{"formula": "OH,H-co-terminated Si(100)-(2×1), one OH and one H per dimer, with same-side placement of every OH in the row", "case": "etch step (*Si)2(*SiH)Si(OH) + HCl(g) → (*Si)2(*SiH)SiCl + H2O(g) (HCl replacing OH), surface unit cell of 1.18 nm²", "xc": "RPBE//r2SCAN+rVV10", "remark": "not checked against measurements", "adsorption energy E_ads prior to reaction, with negative values for exothermic adsorption [eV]": -0.15, "energy of reaction between the separated reactants and the separated products [eV]": -0.20, "reaction energy from the separated reactants to the adsorbed products, before desorption [eV]": -0.17, "product desorption energy [eV]": -0.02}
{"formula": "α-cristobalite SiO2(101) slab terminated by 4.9 single Si–OH groups per nm² of surface", "case": "etch step (*O)SiF3 + CHF3(g) → *OCHF2 + SiF4(g) (CHF3 breaking the last Si-O back bond; once the site has reacted with 2 HF), 1.63 nm² supercell", "xc": "rev-vdW-DF2//r2SCAN+rVV10", "remark": "not checked against measurements", "adsorption energy ΔE_ads of the unreacted species (more negative = more strongly bound) [eV]": -0.32, "net energy change from isolated reactants to isolated products [eV]": -0.07, "energy of the separated products relative to the separated reactants for the best site found [eV]": -0.12, "reaction energy from separated reactants to adsorbed products [eV]": -0.44, "desorption energy of the gas-phase product [eV]": 0.37}